crystal  symmetry  method  resistivity times mean free path along worst axis [×10⁻¹⁶ Ω m²]
ScTiSe₃  C2/m  r2SCAN meta-GGA  297